Simulation summary

Q: What does r2SCAN give for wurtzite AlN (P63mc)?
A: The linear strain along a (%) per 1% increase in volume is 0.32 and the percent change in lattice parameter c per 1% change in volume is 0.36.

Q: What does r2SCAN give for O₄SbSc (Cmmm) (at 300 K)?
A: The phonon frequency below which 50% of the heat is carried is 108 cm⁻¹ and the phonon frequency below which 90% of the heat is carried is 291 cm⁻¹.

Task: estimate the r2SCAN+rVV10 result for MnPSe₃ (C2/m) (at 600 K).
Answer: 100 × F_cubic/F_harmonic at classical thermal displacements 24, 4ph percentage of the scattering rate of heat-carrying modes 14 and percentage of lattice thermal conductivity from wave-like tunnelling 10

Task: estimate the r2SCAN with spin–orbit coupling result for valence-band holes in O₆PdSr₂Ti (I4/m) (remark: The undoped crystal's own electrons and holes change the coefficient by 10 μV/K or more up to 10¹⁸ per cm³ at 600 K and up to 10¹⁹ at 900 K, and the second set's often at heavier doping and lower temperature too. Those values, of which some even have their sign reversed, hang on the gap, and on giving electrons and holes the same relaxation time. r2SCAN usually makes a gap too narrow. HSE06 gives these bands a gap of 2.27 eV).
Answer: max. power factor/τ (T = 300 K) 24 ×10¹⁰ W/(m K² s), max. power factor/τ (T = 600 K) 50 ×10¹⁰ W/(m K² s) and max. power factor/τ (T = 900 K) 66 ×10¹⁰ W/(m K² s)